{"formula": "the reaction SiH* → H* + Si* on Rh(211) precovered with 20.6 Si per nm²", "case": "1.07 nm² cell", "xc": "r2SCAN+rVV10//rev-vdW-DF2", "remark": "the same calculation in rev-vdW-DF2 missed its lab check on clean surfaces' barriers; the surface itself rearranges; the layer rearranges into a lower form than its reference; an adsorbed state may be short-lived; the layer has a lower arrangement that the search missed; the barrier may be too high, as the path starts above the reactants' lowest state; counts from the reactant's rearranged layer; the top may be too high, as its layer is in a higher form than the reactant's; a lower path, on which other bonds change too, may exist; the slab's lower magnetic state isn't used", "activation barrier for the back reaction starting from separately adsorbed products [eV]": 0.94}
{"formula": "*Si2H6 → *SiH3SiH2 + *H on Mo(110) predosed with oxygen to 8.0 atoms nm⁻²", "case": "1.12 nm² of surface per periodic cell", "xc": "rev-vdW-DF2", "remark": "this method missed its lab check on clean surfaces' barriers; the layer rearranges into a higher form than its reference, and a lower one may exist; an adsorbate has partly split", "activation barrier for the back reaction starting from separately adsorbed products [eV]": 0.32}
{"formula": "surface reaction N2H4(ads) → NH2NH(ads) + H(ads) on Ru(0001) precovered with 1.9 ethylcyclopentadienyl groups per nm²", "case": "1.59 nm² of surface per periodic cell", "xc": "RPBE//rev-vdW-DF2", "activation barrier for the back reaction starting from separately adsorbed products [eV]": 1.98}
{"formula": "transfer of one hydrogen atom from CH3C(CH3)NC* to the surface, leaving CH3C(CH2)NC*, on Ni/Si-terminated NiSi(111) with Si preadsorbed at an areal density of 13.0 nm⁻²", "case": "1.16 nm² of surface per periodic cell", "xc": "rev-vdW-DF2", "remark": "this method missed its lab check on clean surfaces' barriers; the surface itself rearranges", "activation barrier for the back reaction starting from separately adsorbed products [eV]": 0.98}
{"formula": "splitting of surface-bound CH4 into surface-bound CH3 and H on the Al/Ni-terminated (110) face of NiAl already carrying 12.8 adsorbed aluminum atoms per square nanometer", "case": "0.94 nm² of surface per periodic cell", "xc": "rev-vdW-DF2", "remark": "this method missed its lab check on clean surfaces' barriers; the surface itself rearranges", "activation barrier for the back reaction starting from separately adsorbed products [eV]": 1.39}
{"formula": "Si2H6(ads) → SiH3SiH2(ads) + H(ads) on MoSi2(112) (tetragonal, Si termination, Mo precoverage 19.4 nm⁻²)", "case": "1.24 nm² of surface per periodic cell", "xc": "RPBE//rev-vdW-DF2", "remark": "an adsorbed state may be short-lived; a pose with a barely broken bond is lower; the surface itself rearranges; the layer rearranges into a lower form than its reference; only an estimate, as no saddle converged", "activation barrier for the back reaction starting from separately adsorbed products [eV]": 0.55}
{"formula": "hydrogen transfer to the surface (Si3H8* → SiH3SiH2SiH2* + H*) on Si-terminated CoSi2(111) with an initial Si adatom density of 16.1 nm⁻²", "case": "1.12 nm² of surface per periodic cell", "xc": "RPBE//rev-vdW-DF2", "activation barrier for the back reaction starting from separately adsorbed products [eV]": 1.52, "transition-state energy relative to the gas-phase reactant [eV]": 1.00}
{"formula": "CH2CHC_ads → CH2_ads + CHC_ads on the Co/Si-terminated (100) face of CoSi (areal density of preadsorbed Si = 15.4 nm⁻²)", "case": "1.17 nm² of surface per periodic cell", "xc": "optB88-vdW//rev-vdW-DF2", "remark": "the same calculation in rev-vdW-DF2 missed its lab check on clean surfaces' barriers; the surface itself rearranges; the barrier may be too high, as the path starts above the reactants' lowest state", "activation barrier for the back reaction starting from separately adsorbed products [eV]": 2.75}
{"formula": "Si3H8(ads) → SiH3SiH2SiH2(ads) + H(ads) on TiSi2(111) (C54 phase, Si termination, Cl precoverage 10.3 nm⁻²)", "case": "1.36 nm² of surface per periodic cell", "xc": "rev-vdW-DF2", "remark": "this method missed its lab check on clean surfaces' barriers; the surface itself rearranges; the layer rearranges into a lower form than its reference; an adsorbed state may be short-lived; the layer has a lower arrangement that the search missed; counts from the reactant's rearranged layer; the top may be too high, as its layer is in a higher form than the reactant's; may include a further rebuilding of the surface", "activation barrier for the back reaction starting from separately adsorbed products [eV]": 1.75}
{"formula": "the reaction AlH(CH3)2* → Al(CH3)2* + H* on Al-terminated θ-CuAl2(001) precovered with 21.9 Cu per nm²", "case": "1.46 nm² cell", "xc": "optB88-vdW//rev-vdW-DF2", "remark": "the same calculation in rev-vdW-DF2 missed its lab check on clean surfaces' barriers; the surface itself rearranges; the layer rearranges into a lower form than its reference; an adsorbed state may be short-lived; the layer has a lower arrangement that the search missed; the barrier may be too high, as the path starts above the reactants' lowest state; counts from the reactant's rearranged layer; the layer is metastable; the products may have a lower form, or attract; the top lies below the separated reactants or products", "activation barrier for the back reaction starting from separately adsorbed products [eV]": -0.67}
{"formula": "NH3* dissociation into NH2* + H* on the Ir(111) surface at an acac coverage of 3.1 nm⁻²", "case": "1.61 nm² cell, acac: acetylacetonate", "xc": "rev-vdW-DF2", "remark": "this method missed its lab check on clean surfaces' barriers; the layer rearranges into a lower form than its reference; the layer has a lower arrangement that the search missed; the search may have missed a lower arrangement of the layer", "activation barrier for the back reaction starting from separately adsorbed products [eV]": 0.46}